Compound & Case & Functional & Remark & Mean length of the Ca atom's bonds to the host (in an adatom's place) [Å] \\
\hline
clean GaN(0001)-(2×2) with Ga adatoms & neutral Ca atom on Ga's site, 1.05 nm² cell & r2SCAN+rVV10 & includes a rearrangement of the surface; the dopant has lost some of that site's bonds; the polar slab has an unscreened field & 2.97 \\